DFT results

According to DFT (r2SCAN), TlFrIBr (P2/m, #10) has a highest phonon frequency at q = 0 for the cell used in the calculation of 75.45 cm⁻¹ and an E_mix (ref. FrTlBr₂ and FrTlI₂, both R-3m) of 16.44 meV/atom. At the DFT (r2SCAN) level, TiSSe (R-3m, #166) shows a DOS near EF (about ±0.2 eV) of 0.180 states/eV per atom. According to DFT (r2SCAN), InB₄PSb₄ (I-4, #82) has a lattice parameter along the a axis of 8.440 Å, a c-axis lattice parameter of 5.363 Å, a crystallographic density Dx of 5.877 g/cc, a nearest-neighbor distance averaged over all atoms of 2.202 Å and a mean bond length at the Sb site for 3-fold coordination of 2.330 Å. At the B3LYP level, YCuTe₂ (R3m, #160) shows a computed direct band gap of 1.735 eV.